| Formula | Symmetry | Case | Method | Remark | Formation energy E_f [eV] |
|---|---|---|---|---|---|
| Sc₄IrCu₂In | R3̄m, no. 166 | neutral vacancy on the iridium sublattice (VIr), 32-atom cell, from the pure elements | r²SCAN | - | 3.3 |
| Mo₂S₃Se | Pmc2₁, no. 26 | neutral vacancy on the sulfur sublattice (VS) (site 2 of 3), 24-atom cell, from the pure elements | r2SCAN+D3(BJ) | - | 3.4 |
| InGa₃P₂Sb₂ | P4̄m2, no. 115 | neutral phosphorus-on-antimony antisite defect (PSb), 32-atom cell, from the pure elements | r²SCAN | - | -0.4 |
| Ba₂PoMnO₆ | Fm3̄m, no. 225 | neutral vacancy on the polonium sublattice (VPo), 40-atom cell, from the pure elements | r²SCAN | not the ground state | 6.1 |
| KInH | R3̄m, no. 166 | neutral krypton interstitial (Krᵢ), 24-atom cell, from the pure elements | WC | doubtful: it includes the strain energy of another functional's geometry | 0.4 |
| La₂Pd₄Sb₃As | P4̄m2, no. 115 | neutral palladium-on-antimony antisite defect (PdSb) (5-fold site), 30-atom cell, from the pure elements | r2SCAN+SOC | doubtful: it includes the strain energy of another functional's geometry | 2.3 |
| HfTi₂C | Cmmm, no. 65 | neutral oxygen interstitial (Oᵢ), 36-atom cell, from the pure elements | SevenNet-0 (machine-learned potential) | - | -4.7 |
| ZrTa₂Pt₂Se₁₀ | P3̄m1, no. 164 | neutral vacancy on the platinum sublattice (VPt), 45-atom cell, from the pure elements | LDA | doubtful: it includes the strain energy of another functional's geometry | 3.2 |
| YScRhNi | F-43m | neutral Sc-on-Rh antisite, 32-atom cell, from the pure elements | HSE06 | doubtful: it includes the strain energy of another functional's geometry | 3.3 |
| Ta4MoSe10 | Cm | neutral Se vacancy (site 1 of 10), 45-atom cell, from the pure elements | PET-OMat-S (machine-learned potential) | doubtful: it includes the strain energy of another functional's geometry | 3.0 |
| Ru₂BiO₆ | P3̄1m, no. 162 | neutral vacancy on the ruthenium sublattice (VRu), 27-atom cell, from the pure elements | PBEsol | - | 3.1 |
| MgCuIn₄ | I4/mcm, no. 140 | neutral vacancy on the indium sublattice (VIn), 24-atom cell, from the pure elements | r2SCAN+SOC | - | 0.6 |
| Pb₄SnS₅ | C2/m, no. 12 | neutral copper interstitial (Cuᵢ), 30-atom cell, from the pure elements | r2SCAN+rVV10 | - | 1.6 |
| Ir₂Co₂PtAl₅ | C2/m, no. 12 | neutral vacancy on the aluminum sublattice (VAl) (next to 6 Al, 3 Co, 3 Ir and 2 Pt), 30-atom cell, from the pure elements | BLYP | doubtful: it includes the strain energy of another functional's geometry | 1.6 |
| Zn₄SSeTe₂ | I4̄, no. 82 | neutral vacancy on the tellurium sublattice (VTe) (site 1 of 2), 32-atom cell, from the pure elements | WC | doubtful: it includes the strain energy of another functional's geometry | 3.2 |
| Cs₂NaLuAt₆ | Fm3̄m, no. 225 | neutral sodium-on-astatine antisite defect (NaAt), 30-atom cell, from the pure elements | r²SCAN | - | 3.9 |
| Y₂ScGaN₄ | C2/m, no. 12 | neutral gallium-on-yttrium antisite defect (GaY), 32-atom cell, from the pure elements | r²SCAN | - | 3.4 |
| La₂ZnVO₆ | R3̄, no. 148 | neutral vanadium-on-lanthanum antisite defect, 30-atom cell, from the pure elements | PBEsol | - | 4.6 |
| HfTa₃C₂As₂ | P3m1, no. 156 | neutral vacancy on the carbon sublattice (VC) (next to 3 Hf and 3 Ta), 32-atom cell, from the pure elements | PBEsol | - | 2.8 |
| TaPtSSe₃ | P3m1, no. 156 | neutral hydrogen interstitial (Hᵢ), 24-atom cell, from the pure elements | AM05 | doubtful: it includes the strain energy of another functional's geometry | 0.2 |
| CsCaMnCl₆ | C2, no. 5 | neutral copper interstitial (Cuᵢ), 27-atom cell, from the pure elements | PBEsol | - | -0.2 |
| MgCu2O4 | Imma | neutral Cu vacancy (4-fold site), 28-atom cell, from the pure elements | MACE-MPA-0 (machine-learned potential) | doubtful: it relaxed to a cell whose proportions differ from the given one's by over 8% | 3.8 |
| NbRhP | Pnma, no. 62 | neutral vacancy on the niobium sublattice (VNb), 24-atom cell, from the pure elements | AM05 | doubtful: it includes the strain energy of another functional's geometry | 2.0 |
| PtPd₃Se₈ | C2/m, no. 12 | neutral selenium-on-palladium antisite defect (SePd) (site 2 of 2), 36-atom cell, from the pure elements | SevenNet-l3i5 (machine-learned potential) | doubtful: it includes the strain energy of another functional's geometry | 1.0 |
| CdHg₂S₂Se | C2, no. 5 | neutral interstitial cadmium (Cdᵢ), 24-atom cell, from the pure elements | MACE-MPA-0+D3(BJ) (machine-learned potential) | - | 0.6 |
| ScPdAg | Cmcm, no. 63 | neutral vacancy on the scandium sublattice (VSc), 36-atom cell, from the pure elements | MS-B86bl | doubtful: it includes the strain energy of another functional's geometry | 2.9 |
| La4Ni3Pb4 | R3 | neutral Ni-on-La antisite (7-fold site), 33-atom cell, from the pure elements | r²SCAN | - | 1.1 |
| Mg₂SnSiN₄ | P222₁, no. 17 | neutral vacancy on the nitrogen sublattice (VN) (next to 1 Si), 32-atom cell, from the pure elements | r2SCAN+D3(BJ) | doubtful: it includes the strain energy of another functional's geometry | 3.6 |
| Mg3Pb4S7 | R-3m | neutral S vacancy (site 2 of 4), 42-atom cell, from the pure elements | r²SCAN | - | 2.0 |
| HfTiSb | P4/nmm, no. 129 | neutral hafnium-on-antimony antisite defect (HfSb), 24-atom cell, from the pure elements | LDA | doubtful: it includes the strain energy of another functional's geometry | 3.4 |
| orthorhombic TiNiSi | Pnma, no. 62 | neutral nickel-on-silicon antisite defect (NiSi), 24-atom cell, from the pure elements | HSE06 | doubtful: it includes the strain energy of another functional's geometry | 2.8 |
| Ag₁₂InSn₃ | P4/mmm, no. 123 | neutral vacancy on the tin sublattice (VSn) (site 2 of 2), 32-atom cell, from the pure elements | MS-PBEl | doubtful: it includes the strain energy of another functional's geometry | 0.9 |